First-principles data

[DD-PBE0 on HSE06 geometries] cubic AsGa, N-O pair (NAs–OAs), charge 0, spin 1/2, about Cs symmetry, nucleus: As with 4 Ga at 2.44 to 2.55 Å, 2.55 Å from the atom with the most spin, mean of 2 alike (remark: this charge is never the stable one): quadrupole coupling eQVzz/h of ⁷⁵As = 29.4 MHz, net spin on the atom (in its Voronoi cell) = 0.071 electrons